Calculated properties

formula & system & theory & remark & result \\
\hline
α-cristobalite SiO$_{2}$(101) with 4.9 Q3 silanols (single Si-OH) per nm² & reaction O-H* + Cu(dmap)2 → O-Cu(dmap)* + Hdmap (first ligand exchange; dmap = 1-dimethylamino-2-propoxo), 1.63 nm² supercell & r²SCAN+rVV10 & this method missed its lab check on barriers & activation barrier (from the adsorbed state) 0.09 eV; transition-state energy (relative to the separated reactants) -1.84 eV; reverse barrier (from the adsorbed products) 0.02 eV; overall barrier (largest rise from any state to a later one, desorption included) 1.63 eV \\
Si(100)-(2×1), with one F on each dimer atom & etch step (*O)(*Si)(*SiF)SiF + HF(g) → (*Si)(*SiF)SiF2···*OH (HF adding across the Si-O back bond; O inserted in one of its back bonds), 1.18 nm² cell & r²SCAN+rVV10 & this method missed its lab check on barriers & activation barrier (from the adsorbed state) 1.13 eV; transition-state energy (relative to the separated reactants) 0.69 eV; reverse barrier 0.46 eV \\